Simulation summary

r²SCAN gives half-Heusler BiDyPt a shear modulus G of 47.0 GPa, a Young's modulus of 122 GPa, a lateral contraction ratio ν of 0.30, a density of 12.6 g/cm^3, a hydrostatic bulk modulus of 99.8 GPa and a universal anisotropy index A^U of 0.00. r²SCAN predicts that C3Te2Y6 [C2/m] has a C11 of 151 GPa, a C12 of 46.9 GPa, a C13 of 40.7 GPa, a C22 of 152 GPa, a C23 of 41.3 GPa and a C33 of 133 GPa.